First-principles data

Task: estimate the r2SCAN result for Y₃CuAl₂ in P4/mmm, No. 123.
Answer: reflectance (450 nm) 55 %, reflectance (550 nm) 58 %, reflectance (633 nm) 53 % and reflectance (650 nm) 53 %

Task: estimate the r2SCAN result for ScMg₅Pd₂ in Immm, No. 71.
Answer: reflectance (450 nm) 64 %, reflectance (550 nm) 62 %, reflectance (633 nm) 70 % and reflectance (650 nm) 72 %

Q: What does r2SCAN give for La₆InGa in P4/mmm, No. 123?
A: The reflectance (450 nm) is 65 %, the reflectance (550 nm) is 69 %, the reflectance (633 nm) is 68 % and the reflectance (650 nm) is 67 %.

Q: What does r2SCAN give for Mg₃Al₁₁ in Immm, No. 71?
A: The reflectance (450 nm) is 85 %, the reflectance (550 nm) is 85 %, the reflectance (633 nm) is 83 % and the reflectance (650 nm) is 83 %.